Compound, Space group, System, Functional, Remark, Result
SrRuO3 (monostrontium ruthenate), Cmcm, -, LDA, -, DOS within ~0.4 eV of E_F 0.697 states/eV per atom
Ge5C3, Cm, -, PET-OMat-S (machine-learned potential), -, V/N 14.8 Å³/atom
Ru3RhAl4, Im-3m, "platinum-for-rhodium substitution, sublattice concentration 1/4", r²SCAN+rVV10, -, DOS within ~0.4 eV of E_F 0.599 states/eV per atom
GeS2 (germanium disulphide), Ibam, "neutral sulfur vacancy, in-plane strain: -2.4% biaxial, plane: (001), cell size: 36 atoms, μ_Ge at the Ge-rich limit", LDA, doubtful: it includes the strain energy of another functional's geometry, defect formation enthalpy ΔH_f 1.53 eV